Calculated properties

We ran PBEsol on MnReIr10 in C2/m (remark: doubtful: it relaxed to a cell whose proportions differ from the given one's by over 8%) and found that its E$_{f}$ is -0.11 eV/atom.

When trigonal SrAu$_{2}$AgAl$_{2}$ in P$\bar{3}$m1, no. 164 is calculated with r2SCAN, the out-of-plane (c-axis) ρλ product is 122.9 10⁻¹⁶ Ω m².

We ran r2SCAN on monoclinic KInGe$_{2}$O$_{6}$ in C2/c, no. 15 and found that its cell volume per atom is 13.4 A^3/atom.

When tetragonal SrGaN in P4/nmm, no. 129 (-3% uniaxial strain along [100]) is calculated with MACE-MPA-0 (machine-learned potential) (remark: without LO-TO splitting), the highest phonon wavenumber at q = 0 (without LO–TO splitting) is 610 1/cm.

When cubic ordered Na$_{2}$Se$_{0.25}$S$_{0.75}$ in Pm$\bar{3}$m, no. 221 is calculated with r2SCAN (remark: doubtful), the direction-averaged hole mass m$_{h}$ (harmonic mean) is 1.046 m_0.

We ran r2SCAN+rVV10 on Mg2Al in P63/mmc and found that its density of states N(E) averaged over approximately E$_{F}$ ± 0.2 eV is 0.399 states/eV per atom.

When monoclinic BiSb$_{3}$O$_{8}$ in C2, no. 5 (+1% biaxial strain in the (001) plane) is calculated with PET-OMAD-S (machine-learned potential), the energy difference ΔE with respect to the unstrained lattice is 1.761 meV atom⁻¹ and the average in-plane normal stress (+ tensile, − compressive) is 2.172 GPa.

We ran PBEsol on tetragonal RhCuAl$_{6}$ in P4/mmm, no. 123 (remark: without LO-TO splitting) and found that its highest phonon wavenumber at q = 0 (without LO–TO splitting) is 368 1/cm.

When tetragonal Nb$_{3}$Co$_{4}$Cu in I4/mmm, no. 139 is calculated with r2SCAN, the E$_{f}$ is 0.05 eV/atom.

When trigonal Fe$_{2}$Co$_{3}$Ge in P$\bar{3}$m1, no. 164 is calculated with PBEsol (remark: without LO-TO splitting), the highest phonon wavenumber at q = 0 (without LO–TO splitting) is 268 1/cm.

We ran r2SCAN on orthorhombic InAl$_{3}$N$_{3}$P in Amm2, no. 38 (on the lattice of GaAl3N3P) (remark: without LO-TO splitting) and found that its highest phonon wavenumber at q = 0 (without LO–TO splitting) is 645 1/cm.

We ran HISS on PdNiSn2 in P4/mmm and found that its theoretical bandgap energy is 0.00 eV.

We ran HSE06 on Cu3AuN in Pm-3m and found that its E$_{f}$ is 0.23 eV/atom.

We ran LDA on trigonal CaInGeH in P3m1, no. 156 and found that its min. optical phonon freq. at Γ (imag. as negative) is 129.6 1/cm.

We ran r2SCAN on Ba4SiGeO8 in Pmn21 and found that its cell volume per atom is 16.5 A^3/atom.

We ran SOGGA on tetragonal NbWAl in I4mm, no. 107 (on the lattice of VWAl) and found that its in-plane ρ$_{0}$ × λ (⊥ c) is 14.24 10⁻¹⁶ Ω m² and its out-of-plane (c-axis) ρλ product is 10.74 10⁻¹⁶ Ω m².

We ran HSE06 on tetragonal ScZrIn in I4mm, no. 107 and found that its E$_{f}$ is -0.37 eV/atom.

When monoclinic TiMoReS$_{6}$ in Cm, no. 8 (at 1.5 GPa) is calculated with HSE06+D3(BJ), the density of states N(E) averaged over approximately E$_{F}$ ± 0.2 eV is 0.119 states/eV per atom.

When monoclinic TlSbF$_{4}$ in C2, no. 5 is calculated with HSE06, the theoretical lowest direct bandgap is 5.169 eV.

When trigonal CdZnSSe in P3m1, no. 156 is calculated with r2SCAN, the min. optical phonon freq. at Γ (imag. as negative) is 25.00 1/cm, the average high-frequency dielectric constant is 5.909 and the static refractive index n(0) averaged over directions is 2.431.

We ran r2SCAN+D3(BJ) on monoclinic In$_{2}$Ga$_{2}$S$_{3}$Se in Cm, no. 8 and found that its min. optical phonon freq. at Γ (imag. as negative) is 53.86 1/cm.

When trigonal CrCdGaF$_{6}$ in P312, no. 149 is calculated with r2SCAN+rVV10, the electron effective mass m* is 1.52 m_0.

We ran r2SCAN on orthorhombic V$_{5}$Mo$_{3}$ in Cmmm, no. 65 and found that its ρ(300 K) is 14.2 μΩ-cm.

We ran PBEsol on Ta2CrIr in P4/mmm (at 8 GPa) and found that its min. optical phonon freq. at Γ (imag. as negative) is 114.5 1/cm.

We ran HSE06 on tetragonal Ag$_{2}$YGaSe$_{4}$ in I$\bar{4}$, no. 82 and found that its theoretical lowest direct bandgap is 2.318 eV.

When YTaSbO in P4/nmm is calculated with WC, the cell volume per atom is 19.2 A^3/atom.

We ran PBEsol on orthorhombic RuPtAl$_{2}$ in Pmmm, no. 47 and found that its theoretical bandgap energy is 0.00 eV.

We ran PBE0 on triclinic Cu$_{4}$Zn$_{2}$Si$_{2}$Se$_{5}$S$_{3}$ in P1, no. 1 and found that its theoretical bandgap energy is 2.79 eV.

We ran LDA on Mg2BN2Br in C2/c (at 8 GPa) and found that its theoretical lowest direct bandgap is 3.900 eV.

When tetragonal Ga$_{2}$AlNP$_{2}$ in I$\bar{4}$m2, no. 119 (+1.5% uniaxial strain along [001]) is calculated with MS-PBEl, the cell volume per atom is 17.4 A^3/atom.

When tetragonal Fe$_{6}$ZnSi in P4/mmm, no. 123 is calculated with SOGGA11, the density of states N(E) averaged over approximately E$_{F}$ ± 0.2 eV is 0.925 states/eV per atom, the electron spin polarization in an energy window around E$_{F}$ is -33.07 % and the maximum atom-resolved spin moment is 2.499 μ_B.

When D023 Pd$_{3}$In (+2% biaxial strain in the (100) plane) is calculated with PET-MAD-S 1.6 (machine-learned potential) (remark: without LO-TO splitting), the highest phonon wavenumber at q = 0 (without LO–TO splitting) is 188 1/cm.